First-principles data

1. (2×1)-reconstructed Si₀.₅Ge₀.₅(100) surface with every dimer atom capped by a single Cl, recoil ejection of GeCl from the surface, kick 25° from the outward normal at a random open azimuth to the group GeCl as a whole, which has 2 Ge-Ge and 1 Ge-Si bonds to the surface and whose Ge lies 2.05 Å below the highest atom, 1.22 nm² cell at 0 K, one trajectory after a recoil of 7.157 eV: r2SCAN molecular dynamics force pulling the GeCl back (at 17.99 fs) 2.91 eV/Å, force pulling the GeCl back (at 34.51 fs) 3.49 eV/Å, force pulling the GeCl back (at 57.57 fs) 1.43 eV/Å, force pulling the GeCl back (at 85.19 fs) 0.82 eV/Å, force pulling the GeCl back (at 113.01 fs) 0.64 eV/Å, force pulling the GeCl back (at 148.78 fs) 0.47 eV/Å